1. Cd2(CN2)F2 (space group P2/m): DFT (PBEsol) isochoric thermal pressure coefficient γV at 300 K calculated with PBEsol 0.93 MPa/K
2. AgScTi2Te6 (space group P-31m): DFT (PBEsol) isochoric thermal pressure coefficient γV at 300 K calculated with PBEsol 2.24 MPa/K
3. Ta2NbN3 (space group P-62m): DFT (PBEsol) isochoric thermal pressure coefficient γV at 300 K calculated with PBEsol 4.39 MPa/K
4. SrCrO4 (space group P6_222): DFT (PBEsol) isochoric thermal pressure coefficient γV at 300 K calculated with PBEsol 1.23 MPa/K
5. SrHf(BO3)2 (space group R-3): DFT (PBEsol) isochoric thermal pressure coefficient γV at 300 K calculated with PBEsol 1.50 MPa/K